Computed values

When Li on Zn's site next to Zn on Ga's site in InGaZnO4 in P2/m (Ga and Zn ordered in rows, charge +1, spin 3/2, about C1 symmetry, nucleus: Ga with 5 O at 1.87 to 2.14 Å, 1.91 Å from the atom with the most spin) is calculated with HSE06 (remark: the isotropic part lacks core polarization), the ⁶⁹Ga principal hyperfine coupling constant (smallest in magnitude) is -26.8 MHz, the ⁶⁹Ga A-tensor eigenvalue of intermediate magnitude is -27.4 MHz and the principal value of A(⁶⁹Ga) with the greatest magnitude is -28.2 MHz.
We ran HSE06 on a Pd_Ga center in gallium arsenide (charge -1, spin 1, about C3v symmetry, nucleus: Ga with 4 As at 2.45 to 2.47 Å, 3.95 Å from the atom with the most spin, mean of 6 alike) (remark: the ground state is unsure; sensitive to the k-mesh; the isotropic part lacks core polarization) and found that its ⁶⁹Ga principal hyperfine coupling constant (smallest in magnitude) is 18.5 MHz, its ⁶⁹Ga A-tensor eigenvalue of intermediate magnitude is 19.5 MHz and its principal value of A(⁶⁹Ga) with the greatest magnitude is 27.4 MHz.
We ran HSE06 on Ca on Ga's site in β-Ga2O3 in C2/m (charge 0, spin 1/2, on the Ga site with 6 O at a mean 2.00 Å, about C1 symmetry, nucleus: Ga with 4 O at 1.81 to 1.91 Å, 1.91 Å from the atom with the most spin) (remark: the isotropic part lacks core polarization) and found that its ⁶⁹Ga principal hyperfine coupling constant (smallest in magnitude) is -69.9 MHz, its ⁶⁹Ga A-tensor eigenvalue of intermediate magnitude is -74.6 MHz and its principal value of A(⁶⁹Ga) with the greatest magnitude is -76.8 MHz.
We ran HSE06 on Cd on Ga's site next to In on Ga's site in wurtzite GaN in P63mc (charge +1, spin 1, about C1 symmetry, nucleus: Ga with 4 N at 1.93 to 1.94 Å, 3.89 Å from the atom with the most spin) (remark: the isotropic part lacks core polarization) and found that its ⁶⁹Ga principal hyperfine coupling constant (smallest in magnitude) is -41.8 MHz, its ⁶⁹Ga A-tensor eigenvalue of intermediate magnitude is -44.0 MHz and its principal value of A(⁶⁹Ga) with the greatest magnitude is -44.6 MHz.
When the Se_Si–Ga_Si center in silicon (charge 0, spin 1/2, about C3v symmetry, nucleus: Ga with 3 Si at 2.38 Å and 1 Se at 2.63 Å, part of the defect, 4.11 Å from the atom with the most spin) is calculated with HSE06 (remark: probably depends on the cell's size; the isotropic part lacks core polarization), the ⁶⁹Ga principal hyperfine coupling constant (smallest in magnitude) is 1.39 MHz, the ⁶⁹Ga A-tensor eigenvalue of intermediate magnitude is 1.39 MHz and the principal value of A(⁶⁹Ga) with the greatest magnitude is 18.9 MHz.
When the Hᵢ–V_P center in gallium phosphide (charge -1, spin 1/2, about Cs symmetry, nucleus: Ga with 1 H at 1.59 Å and 3 P at 2.35 to 2.38 Å, 3.75 Å from the atom with the most spin) is calculated with HSE06 (remark: the isotropic part lacks core polarization), the ⁶⁹Ga principal hyperfine coupling constant (smallest in magnitude) is 277 MHz, the ⁶⁹Ga A-tensor eigenvalue of intermediate magnitude is 279 MHz and the principal value of A(⁶⁹Ga) with the greatest magnitude is 320 MHz.
We ran HSE06 on the Zn_Al–Ga_Al center in alpha-aluminum oxide in No. 167 (charge 0, spin 1/2, about C1 symmetry, nucleus: Ga with 6 O at 1.89 to 2.09 Å, part of the defect, 4.26 Å from the atom with the most spin) (remark: HSE06, which gave the structure, may spread the hole too far; the isotropic part lacks core polarization) and found that its ⁶⁹Ga principal hyperfine coupling constant (smallest in magnitude) is -9.68 MHz, its ⁶⁹Ga A-tensor eigenvalue of intermediate magnitude is -10.3 MHz and its principal value of A(⁶⁹Ga) with the greatest magnitude is -10.5 MHz.
When Ga on Si's site next to a vacancy of C in 4H-SiC in P63mc (4H polytype, charge 0, spin 1/2, on the hexagonal site of Si and the quasi-cubic site of C, about Cs symmetry, nucleus: Ga with 3 C at 1.98 to 2.00 Å, part of the defect, 3.11 Å from the atom with the most spin) is calculated with HSE06 (remark: rough, as it's sensitive to the k-mesh; the isotropic part lacks core polarization), the ⁶⁹Ga principal hyperfine coupling constant (smallest in magnitude) is -49.3 MHz, the ⁶⁹Ga A-tensor eigenvalue of intermediate magnitude is -54.6 MHz and the principal value of A(⁶⁹Ga) with the greatest magnitude is -62.0 MHz.
When Ga on Mg's site next to Sc on Mg's site in MgO in Fm-3m (charge +1, spin 1/2, about C2v symmetry, nucleus: Ga with 4 O at 2.02 to 2.17 Å, part of the defect and with the most spin) is calculated with HSE06 (remark: this charge is never the stable one; the isotropic part lacks core polarization), the ⁶⁹Ga principal hyperfine coupling constant (smallest in magnitude) is 7609 MHz, the ⁶⁹Ga A-tensor eigenvalue of intermediate magnitude is 7612 MHz and the principal value of A(⁶⁹Ga) with the greatest magnitude is 7674 MHz.